Computed values

Within r2SCAN meta-GGA, ordered Mg0.5Zn0.5Zr (P4/mmm) is found to have a density of 5.668 g/cm³, a mean distance to the nearest neighbour of 3.012 Å, a lattice constant a of 4.404 Å, a lattice constant c of 4.111 Å and a mean distance from the Zn site to its 12 nearest neighbours of 3.046 Å. Ag2 Ge1 Hg1 S2 Se2 (Fmm2) was studied in r2SCAN meta-GGA, where its density equals 5.943 g/cm³, its mean distance to the nearest neighbour equals 2.397 Å, its lattice constant a equals 8.065 Å, its lattice constant b equals 8.296 Å, its lattice constant c equals 11.88 Å and its mean distance from the Ge site to its 4 nearest neighbours equals 2.312 Å.